DFT results

With DD-r²SCAN, we obtain for Ru on Hf's site in monoclinic HfO2 [P21/c] (net spin 1 μB at charge -1 and 0 μB at charge -2) (remark: such barriers missed their lab check, and real ones can be far lower) a classical electron capture barrier at charge -1 from the configuration coordinate diagram of 0.32 eV and a Marcus-theory energy barrier to electron capture, initial charge -1 of 0.27 eV.